First-principles data

With ωB97X-D3(BJ), we obtain for gaseous ZrH2F⁻ (triplet, anion of: fluorodihydridozirconium) (remark: a ground state's spin is unsure) a ZPVE of 0.255 eV.
With HSE06 on r2SCAN geometries, we obtain for the 99 O atoms in amorphous InGaZnO_x (In/Ga/Zn molar ratio 2/1/1) (defect-free, melt-quenched sample 2) (remark: such values missed their lab check; a learned potential made the glass) a ¹⁷O C_Q magnitude averaged over all sites of 3.48 MHz, an average magnitude of C_Q(¹⁷O) for the 42 O atoms bonded to 3 metals of 4.74 MHz and an average magnitude of C_Q(¹⁷O) for the 57 O atoms bonded to 4 metals of 2.54 MHz.
Calculations on V_O near the a-HfO₂/a-Al₂O₃ interface (0.1 Å into the amorphous Al2O3 from interface 1, total charge 0, reaction: the O vacancy + H2 → 2 H on its cations) with r²SCAN (remark: one path at one site in one model; may include a change elsewhere in the stack; not checked against measurements) yield a final-state energy relative to the isolated neutral site and gas-phase H₂ of -1.81 eV.
With DFT-LDA, we obtain for h-BN-like GaN with 8.33% Sc substitution on the cation sublattice, layers constrained to be planar (epitaxially strained to the (0001) plane of the wurtzite phase at -3% biaxial strain, single Ga₄₄Sc₄N₄₈ SQS) (remark: not checked against measurements) a lattice constant a of 3.085 Å and a c-axis lattice constant of 5.786 Å.